* V2Pt3 [I4/mmm], Pt_V^{0}, in the platinum-rich limit, using a cell of 25 atoms: PET-OMat-S (machine-learned potential) energy of formation -0.54 eV
* PdNi7Ge2Si6 [Pm], V_Ni^{0} (next to 2 Ni, 2 Pd and 6 Si), 32-atom simulation cell, with respect to the elemental phases: r2SCAN+rVV10 energy of formation 2.27 eV
* In2AlP3 [P21], neutral P vacancy (next to 3 Al and 1 In), 24-atom cell, from the pure elements: PET-OMat-S (machine-learned potential) energy of formation 3.30 eV
* K2CdPbO4 [P2/m], neutral K vacancy (site 2 of 2), 32-atom cell, from the pure elements: MS0 (remark: doubtful: it includes the strain energy of another functional's geometry) energy of formation 3.14 eV
* FrRb3Se2 [P-4m2], V_Rb^{0} (site 1 of 3), 24-atom simulation cell, with respect to the elemental phases: PBEsol energy of formation 2.36 eV
* Si11C [P-4m2], V_C^{0}, in the silicon-rich limit, using a cell of 48 atoms: HSE06 (remark: doubtful: it includes the strain energy of another functional's geometry) energy of formation 2.43 eV
* Co5Ni2Al7 [P-1], Al_Co^{0} (site 1 of 3), 28-atom simulation cell, with respect to the elemental phases: HSE06 (remark: doubtful: it includes the strain energy of another functional's geometry) energy of formation 1.27 eV
* SrAgBiSe3 [P21/m], V_Bi^{0}, 24-atom simulation cell, with respect to the elemental phases: HSE06 (remark: doubtful: it includes the strain energy of another functional's geometry) energy of formation 3.92 eV
* LaHfCo10 [Pmmm], neutral Co vacancy (site 3 of 5), 24-atom cell, from the pure elements: SOGGA (remark: doubtful: it includes the strain energy of another functional's geometry) energy of formation 1.67 eV
* Mg3Al2GeO8 [Cm], V_O^{0} (site 6 of 8), 28-atom simulation cell, with respect to the elemental phases: LDA (remark: doubtful: it includes the strain energy of another functional's geometry) energy of formation 7.16 eV
* Na3NbS2Se2 [Fmm2], Se_Nb^{0}, 32-atom simulation cell, with respect to the elemental phases: LDA (remark: doubtful: it includes the strain energy of another functional's geometry) energy of formation 4.38 eV
* AuCoO2 [P63/mmc], H_i^{0}, 32-atom simulation cell, with respect to the elemental phases: PBEsol energy of formation 0.73 eV
* Ba3LaFe2O9 [P-3m1], neutral Ba vacancy (12-fold site), 30-atom cell, from the pure elements: WC (remark: doubtful: it includes the strain energy of another functional's geometry) energy of formation 8.59 eV
* Ba3Rh7B2 [C2/m], V_Ba^{0} (20-fold site), 36-atom simulation cell, with respect to the elemental phases: r2SCAN energy of formation 2.45 eV
* PdCuAl2 [P4/mmm], Cu_Al^{0}, 32-atom simulation cell, with respect to the elemental phases: MACE-MPA-0 (machine-learned potential) energy of formation 0.27 eV
* CaPt2 [P63/mmc], Ca_Pt^{0} (site 1 of 2), in the platinum-rich limit, using a cell of 36 atoms: HSE06 (remark: doubtful: it includes the strain energy of another functional's geometry) energy of formation 3.40 eV
* Al3B3P4As2 [P3m1], V_B^{0} (next to 4 P), 48-atom simulation cell, with respect to the elemental phases: PBEsol (remark: doubtful) energy of formation 1.64 eV
* SnSi2As4 [P-42m], As_Sn^{0}, 28-atom simulation cell, with respect to the elemental phases: LDA (remark: doubtful: it includes the strain energy of another functional's geometry) energy of formation 0.70 eV
* AgRhF5 [C2/c], V_Rh^{0}, 28-atom simulation cell, with respect to the elemental phases: PBEsol energy of formation 4.16 eV
* RuPt4 [I4/m], H_i^{0}, in the platinum-rich limit, using a cell of 30 atoms: TM (remark: doubtful: it includes the strain energy of another functional's geometry) energy of formation 0.54 eV
* HZn2BO4 [P21], V_Zn^{0} (site 2 of 2), 32-atom simulation cell, with respect to the elemental phases: SevenNet-l3i5 (machine-learned potential) energy of formation 5.86 eV
* KBrF4 (potassium tetrafluorobromate(III)) [I4/mcm], F_i^{0}, 24-atom simulation cell, with respect to the elemental phases: PBEsol energy of formation 0.28 eV
* NbVW2 [F-43m], v_V^{0}, 32-atom simulation cell, with respect to the elemental phases: HSE06 (remark: doubtful: it includes the strain energy of another functional's geometry) energy of formation 3.63 eV
* Ti2Pt3Pd3 [P63/mmc], V_Pt^{0}, 48-atom simulation cell, with respect to the elemental phases: LDA (remark: doubtful: it includes the strain energy of another functional's geometry) energy of formation 3.16 eV
* Ti4AlSnC2 [P-6m2], V_Al^{0}, 32-atom simulation cell, with respect to the elemental phases: AM05 (remark: doubtful: it includes the strain energy of another functional's geometry) energy of formation 3.06 eV
* In2TiO5 (indium titanate) [Cmcm], V_In^{0}, 48-atom simulation cell, with respect to the elemental phases: PBEsol energy of formation 8.45 eV
* Ag12Zn3Ga [P4/mmm], V_Ag^{0} (site 4 of 5), 32-atom simulation cell, with respect to the elemental phases: AM05 (remark: doubtful: it includes the strain energy of another functional's geometry) energy of formation 0.92 eV
* HfTa2Nb2 [R-3m], Ta_Hf^{0}, 35-atom simulation cell, with respect to the elemental phases: PBEsol energy of formation -0.16 eV
* PtIn5 [I4/mcm], neutral In vacancy (10-fold site), 24-atom cell, Pt-rich: PET-OMAD-S (machine-learned potential) energy of formation -0.20 eV
* beta-elemental mercury, V_Hg^{0}, 32-atom simulation cell, with respect to the elemental phases: PET-MAD-S 1.6 (machine-learned potential) (remark: doubtful: it relaxed to a cell whose proportions differ from the given one's by over 8%) energy of formation 0.29 eV
* YZr3N4 [Cmmm], neutral H interstitial, 32-atom cell, from the pure elements: HSE06 (remark: doubtful: it includes the strain energy of another functional's geometry) energy of formation 1.14 eV
* PdAu4In2 [Cmmm], neutral Au vacancy (site 1 of 2), 28-atom cell, from the pure elements: r2SCAN+SOC (remark: doubtful: it includes the strain energy of another functional's geometry) energy of formation 0.72 eV